{"compound": "slab model of the orthorhombic Pca21 ZrO2 (011) surface (free-standing, 8 cation layers)", "system": "polar axis c, with 3 HCl taken up on each face per 38 Å² cell", "method": "LDA on r2SCAN+rVV10 geometries", "remark": "not checked against measurements", "energy of the crystal that it was cut from relative to the bulk monoclinic (P21/c) phase [meV per cation]": 40.1}